| Formula | Symmetry | Functional | Result |
|---|---|---|---|
| Zn3LaSr | Cmcm | DFT (r2SCAN) | minimum Zn–Zn interatomic distance 2.61 angstrom; shortest La–Zn bond length 3.16 angstrom; shortest Sr–Zn bond length 3.33 angstrom |
| HfRb5S4 | Pmmn | r2SCAN+rVV10 | shortest Hf–S bond length 2.40 angstrom; shortest Rb–S bond length 3.29 angstrom |
| MoOF2 | I4/m | r2SCAN+U | shortest Mo–O bond length 1.81 angstrom; shortest Mo–F bond length 2.03 angstrom |
| Au3PbO6 | C2/m | DFT (r2SCAN) | shortest Au–O bond length 1.97 angstrom; shortest Pb–O bond length 2.41 angstrom |